Computed values

DD-PBE0 on HSE06 geometries gives a B antisite on the N site (B_N) in zinc-blende boron nitride (charge +3, spin 1/2, about C1 symmetry, nucleus: N with 4 B at 1.48 to 1.58 Å, 2.69 Å from the atom with the most spin) (remark: this charge is never the stable one) an isotropic ¹⁴N hyperfine coupling a of 4.35 MHz, an axial ¹⁴N hyperfine coupling b (A∥ = a + 2b) of 2.08 MHz, a quadrupole coupling eQVzz/h of ¹⁴N of 0.29 MHz and a net spin on the atom (in its Voronoi cell) of 0.031 electrons.
PBEsol on HSE06 geometries gives Fe on Ga's site next to Zn on Ga's site in wurtzite GaN (P63mc) (charge 0, spin 2, about C1 symmetry, nucleus: N with 1 Fe at 1.95 Å and 3 Ga at 1.95 to 1.97 Å, 1.95 Å from the atom with the most spin) an isotropic ¹⁴N hyperfine coupling a of 6.41 MHz, an axial ¹⁴N hyperfine coupling b (A∥ = a + 2b) of 1.39 MHz, a quadrupole coupling eQVzz/h of ¹⁴N of -0.79 MHz and a net spin on the atom (in its Voronoi cell) of 0.197 electrons.
DFT-HSE06 predicts that S replacing N neighboring Li replacing Al (S_N–Li_Al) in AlN (aluminum nitride) (charge +2, spin 3/2, about C3v symmetry, nucleus: N with 3 Al at 1.90 to 1.94 Å and 1 Li at 2.05 Å, with the most spin, mean of 3 alike) (remark: the ground state is unsure) has an isotropic ¹⁴N hyperfine coupling a of 7.38 MHz, an axial ¹⁴N hyperfine coupling b (A∥ = a + 2b) of 11.9 MHz, a quadrupole coupling eQVzz/h of ¹⁴N of 5.45 MHz, a field-gradient asymmetry η of 0.04, a net spin on the atom (in its Voronoi cell) of 0.755 electrons and a net s spin on the atom (in its PAW sphere) of 0.018 electrons.